Calculations on manganese substituting for gallium in wurtzite gallium(III) nitride with DFT-HSE06 yield a minimum Mn–N interatomic distance in charge state +2 of 1.81 Å, an off-center displacement of Mn (charge state +2) of 0.02 Å, a minimum Mn–N interatomic distance in charge state +1 of 1.88 Å, an off-center displacement of Mn (charge state +1) of 0.03 Å, a minimum Mn–N interatomic distance in charge state 0 of 1.95 Å and an off-center displacement of Mn (charge state 0) of 0.02 Å.
With DFT-r2SCAN, we obtain for Mn on Al's site in wurtzite AlN (space group P63mc) a minimum Mn–N interatomic distance in charge state -1 of 2.06 Å and an off-center displacement of Mn (charge state -1) of 0.02 Å.
Calculations on a manganese interstitial defect in α-silicon nitride with DD-RSH-CAM yield a minimum Mn–N interatomic distance in charge state +2 of 2.23 Å, a minimum Mn–N interatomic distance in charge state +1 of 2.38 Å, a minimum Mn–Si interatomic distance in charge state -1 of 2.43 Å, a minimum Mn–Si interatomic distance in charge state -2 of 2.41 Å, a minimum Mn–N interatomic distance in charge state -3 of 2.44 Å and a minimum Mn–N interatomic distance in charge state -4 of 2.17 Å.